Computed values

- ordered Sr0.5Ca0.5MoO4 (I-4m2, #119), neutral vacancy on the Mo sublattice (site 2 of 2), 36-atom host supercell: PBE0 computed largest energy gap near the Fermi level 3.505 eV, computed ε(lowest unoccupied) − ε(highest occupied) 3.505 eV, total spin magnetic moment of the cell 6 μ_B, maximum site-projected spin moment 1.430 μ_B
- AlN (F-43m), Sb substituting for Al, 1 in 27: GGA-PBEsol computed largest energy gap near the Fermi level 2.478 eV, computed ε(lowest unoccupied) − ε(highest occupied) 0.000 eV [measured: undoped AlN (zincblende, F-43m): band gap = 5.4 eV (indirect)]
- MgSr2PoO6 (C2/m, #12), substitutional Te impurity at the Po site, sublattice concentration 1/4: vdW-DF2 (remark: doubtful) computed largest energy gap near the Fermi level 1.633 eV
- ordered InGaS1.5Te1.5, 2D form: vdW-DF2 computed largest energy gap near the Fermi level 0.269 eV, computed ε(lowest unoccupied) − ε(highest occupied) 0.269 eV
- Zn3AsCl3 (Pm, #6): GGA-PBEsol computed largest energy gap near the Fermi level 1.035 eV, computed ε(lowest unoccupied) − ε(highest occupied) 1.035 eV
- SnHf3O8 (P2, #3), substitutional vanadium impurity at the Hf site (site 1 of 3), sublattice concentration 1/6: HSE (remark: doubtful) computed largest energy gap near the Fermi level 2.958 eV
- Au2MgF8 (C2/m, #12), substitutional S impurity at the F site (site 1 of 3), sublattice concentration 1/24: r²SCAN+D4 computed largest energy gap near the Fermi level 0.993 eV, computed ε(lowest unoccupied) − ε(highest occupied) 0.993 eV
- ordered TiPtGe0.6Si0.4 (Cm, #8), substitutional Ga impurity at the Si site (site 2 of 2), sublattice concentration 1/6: r²SCAN computed largest energy gap near the Fermi level 1.033 eV, computed ε(lowest unoccupied) − ε(highest occupied) 0.000 eV
- Cu2ZnSnS4 (I-42m), Mo substituting for Zn, 1 in 5: r²SCAN (remark: doubtful: the moment doesn't fit the electron count, so bands are partly filled on this k-mesh) computed largest energy gap near the Fermi level 0.382 eV, computed ε(lowest unoccupied) − ε(highest occupied) 0.000 eV
- Al4Ga3N7 (C2/m, #12), neutral vacancy on the Ga sublattice (site 2 of 2), 42-atom host supercell: GGA-PBEsol computed largest energy gap near the Fermi level 2.537 eV, computed ε(lowest unoccupied) − ε(highest occupied) 0.000 eV
- AlGaSSe2 (Cc, #9), neutral vacancy on the Se sublattice (next to 2 Al and 1 Ga), 30-atom host supercell: HSE computed largest energy gap near the Fermi level 2.875 eV, computed ε(lowest unoccupied) − ε(highest occupied) 2.875 eV
- hexagonal perovskite NiBaO3, substitutional Mo impurity at the Ni site, sublattice concentration 1/6: GGA-PBEsol computed largest energy gap near the Fermi level 0.620 eV, computed ε(lowest unoccupied) − ε(highest occupied) 0.620 eV
- HgCdMgS3 (Cm, #8), substitutional In impurity at the Hg site (site 2 of 2), sublattice concentration 1/4: r²SCAN computed largest energy gap near the Fermi level 1.415 eV, computed ε(lowest unoccupied) − ε(highest occupied) 0.000 eV
- CaPb4S5 (Immm), neutral S vacancy (site 1 of 3), 30-atom cell: DD-RSH-CAM computed largest energy gap near the Fermi level 0.878 eV, computed ε(lowest unoccupied) − ε(highest occupied) 0.878 eV
- MgLiCsS2 (C2/m, #12), neutral vacancy on the Cs sublattice, 30-atom host supercell: GGA-PBEsol computed largest energy gap near the Fermi level 3.290 eV, computed ε(lowest unoccupied) − ε(highest occupied) 0.000 eV
- VNbO5 (Pnma, #62), substitutional Mg impurity at the vanadium site, sublattice concentration 1/4: PBEsol+U (remark: doubtful: the moment doesn't fit the electron count, so bands are partly filled on this k-mesh) computed largest energy gap near the Fermi level 1.518 eV, computed ε(lowest unoccupied) − ε(highest occupied) 0.000 eV